Computed values

Within HSE06 ΔSCF on r²SCAN+rVV10 geometries, a surface Ga atom (bonded to 5 O, and to O of the adsorbate; 1.7 Å below the adsorbate-free surface's top heavy atom) beside the adsorbed product of the step O-ZnEt* + H2O → O-Zn(OH)* + C2H6 (earlier: ZnEt2 binds at O-H and loses Et as C2H6) on hydroxylated β-Ga2O3(010), with 5.8 terminal OH and 5.8 bridging OH per nm² (coverage 0.73 per nm²) (remark: its lab check passed, but had no case like this; the product may have lower forms) is found to have a core-level Ga 2p3/2 binding-energy shift (relative to the substrate's own line) of 0.08 eV.